First-principles data

1. Cd$_{3}$Se$_{2}$Te (space group No. 119), neutral O$_\text{i}$, 30-atom host supercell, chemical potentials taken from the elemental phases: DFT-HSE06 formation energy E$_{f}$ 0.27 eV
2. GdFe2B2 (space group I4/mmm): PET-OMat-S (machine-learned potential) heat of formation -0.42 eV atom⁻¹
3. Sc2Co4MgZn (space group Amm2): vdW-DF-cx electronic density of states near the Fermi level (within about 0.4 eV) 1.022 states/eV per atom
4. Mg$_{2}$La$_{3}$Au$_{3}$Sn(010) slab (space group No. 38), 19.6 Å thick layer: DFT-HSE06 (remark: doubtful: it includes the strain energy of another functional's geometry) surface energy per unit area 1.12 J/m^2
5. BaSrTa2N2O4 (space group Cm): DFT-PBEsol heat of formation -2.51 eV atom⁻¹
6. Sr$_{2}$HfS$_{4}$(100) slab (space group No. 55), 10.9 Å thick layer: r2SCAN+SOC (remark: doubtful: it includes the strain energy of another functional's geometry) surface energy per unit area 0.91 J/m^2
7. Zr2TiGa2 (space group P4/mbm), (101) surface, 6.6 Å film: DFT-PBEsol surface energy per unit area 2.08 J/m^2
8. CrFe$_{2}$Rh (space group No. 139): DFT-PBEsol (remark: doubtful) elastic constant C$_{12}$ 77.93 GPa, elastic constant C$_{13}$ 84.05 GPa, elastic constant C$_{33}$ 256.5 GPa, elastic constant C$_{44}$ 149.7 GPa, maximum site-projected spin moment 2.120 μB, polycrystalline Poisson's ratio ν (Hill average) 0.157